Calculations on Ag3Sn5 in Cm with rVV10 yield a N(E) within ~0.2 eV of EF of 0.398 states/eV per atom.
Calculations on LaRhZn in P-62m with r2SCAN yield a N(E) within ~0.2 eV of EF of 0.479 states/eV per atom.
Calculations on FeNi9Zn2 in P4/mmm with TM yield a magnetic moment of 0.60 Bohr magnetons per atom.
Calculations on HfZrInAl in P4mm with r2SCAN yield a V/N of 20.3 Å^3/atom.
With PBEsol, we obtain for Cd2HgBeTe4 in Cm a formation energy from the elements of -0.27 eV atom⁻¹.
With r2SCAN, we obtain for BaLaTi2N5 in P4/mmm a formation energy from the elements of -1.34 eV atom⁻¹.
With PET-OMat-S (machine-learned potential), we obtain for ScPdGa in P-62m an incompressibility of 104 GPa.
With vdW-DF-cx, we obtain for C4H5N3O2 in P1 (at p = 4 GPa) a harmonic average of the effective mass of holes over crystal directions of 1.578 mₑ.
With r2SCAN, we obtain for CaSnS2 in P4/mmm a frequency of the lowest Γ-point optical mode (negative values denote imaginary frequencies) of -64.27 cm^-1.
Calculations on Pd2AuTe6 in P-31m (P-31m order with 67% unlike pairs) with r2SCAN+SOC yield a N(E) within ~0.4 eV of EF of 0.500 states/eV per atom.
Calculations on Li3YAs2 in P-3m1 with HSE12 yield a calculated VBM–CBM gap of 0.84 eV.
With PET-OMat-S (machine-learned potential), we obtain for Mg4La2AuAg in Amm2 (Amm2-ordered, unlike-pair fraction 44%) a formation energy from the elements of -0.39 eV atom⁻¹.